Computed values

| formula | case | method | remark | result |
|---|---|---|---|---|
| t-HfO₂:Dy (P42/nmc) with 18.8% Dy on the cation sublattice and 4.69% charge-compensating V_O on the O sublattice | zero pressure, one Hf₂₆Dy₆O₆₁ SQS | r²SCAN+rVV10 | the tetragonal cell is distorted, and is tetragonal only on average; nearer to cubic than to tetragonal | average AIM (Bader) charge of Dy 2.22 e; average AIM (Bader) charge of Hf 2.73 e; average AIM (Bader) charge of O -1.38 e |
| Dy:Hf₀.₅Zr₀.₅O₂ in the antipolar Pbca phase, 18.8 cation% Dy, with compensating V_O on 4.69% of O sites | zero pressure, one Hf₁₃Zr₁₃Dy₆O₆₁ SQS | r²SCAN+rVV10 | the antipolar phase is strongly distorted; a more distorted form of the stress-free antipolar phase is lower | average AIM (Bader) charge of Dy 2.20 e; average AIM (Bader) charge of Hf 2.72 e; average AIM (Bader) charge of Zr 2.69 e; average AIM (Bader) charge of O -1.37 e |